DFT results

F/SiO2(0001) (α-quartz, F coverage 9.7 nm⁻²), etch step (*O)SiF3 + ClF3(g) → *OClF2 + SiF4(g) (ClF3 breaking the last Si-O back bond; once the site has reacted with 1 HF), 1.44 nm² cell by r2SCAN+rVV10 => length of the newly formed O–Cl bond in the product 1.82 angstrom